Simulation summary

An Al atom (bonded to 3 O at 1.82 to 1.90 Å and 2 Al at 2.66 to 2.83 Å; 1.2 Å from the defect's centre; 3.7 Å into the amorphous Al2O3 from the interface) at an O vacancy (charge 0; 2.8 Å into the amorphous Al2O3 from the interface) in a stack of overlayer of Al2O3 on (001)-oriented In0.5Ga0.5As terminated by arsenic atoms was studied in r2SCAN ΔSCF on HSE06 geometries (remark: atoms' shifts narrowly missed their lab check; one small model of the interface; the alloy is an ordered stand-in; without the defect, a final state kept from drawing electrons into an empty level; a final state kept from drawing electrons into an empty level; the frozen core made Al's shifts 12% off in test molecules; not converged with the cell's size), where its defect-induced shift in the Al 2p binding energy of the same atom equals -1.22 eV.
An Al atom (bonded to 5 O at 1.81 to 1.92 Å; 2.3 Å from the defect's centre; 4.4 Å into the amorphous Al2O3 from the interface at the Ga face (0001) of GaN) at interstitial H (charge +1; 5.3 Å into the amorphous Al2O3 from the interface at the N face (000-1) of GaN) in a stack of Al2O3-on-GaN heterostructure with (0001) substrate orientation was studied in PBEsol ΔSCF on HSE06 geometries (remark: atoms' shifts narrowly missed their lab check; one small model of the interface; the glass has partly ordered; includes a wider rearrangement of the stack; the frozen core made Al's shifts 12% off in test molecules), where its defect-induced shift in the Al 2p binding energy of the same atom equals 0.13 eV, its initial-state part of the defect-induced Al 2p BE shift (same atom, with vs. without the defect) equals 0.11 eV and its contribution of final-state screening to the aluminum 2p XPS shift compared with the same atom without the defect equals 0.02 eV.
The beryllium–oxygen complex (Be_{Al}–O_{As}) in AlAs (aluminum arsenide) (charge 0, atom: Al with 1 O at 1.92 Å and 3 As at 2.46 to 2.52 Å, 1.9 Å from the defect) was studied in r2SCAN ΔSCF (remark: such values missed their lab check, which had only other elements; one k-point can split like atoms by about 0.3 eV), where its Al 2p XPS chemical shift relative to the defect-free host equals 0.95 eV, its initial-state Al 2p binding-energy shift with respect to the pristine crystal equals 0.79 eV and its screening contribution to the Al 2p binding-energy shift with respect to the pristine crystal equals 0.16 eV.
Within r2SCAN ΔSCF on HSE06 geometries, an Al atom (bonded to 4 N at 1.87 to 1.93 Å; 2.0 Å from the defect's centre; 3.1 Å into the Al0.25Ga0.75N from the interface at the N face (000-1) of Al0.25Ga0.75N) at interstitial H (charge +1; 5.1 Å into the Al0.25Ga0.75N from the interface at the N face (000-1) of Al0.25Ga0.75N) in a stack of Si3N4 on polar Al0.25Ga0.75N surfaces (remark: atoms' shifts narrowly missed their lab check; one small model of the interface; the frozen core made Al's shifts 12% off in test molecules) is found to have a defect-induced shift in the Al 2p binding energy of the same atom of 0.42 eV.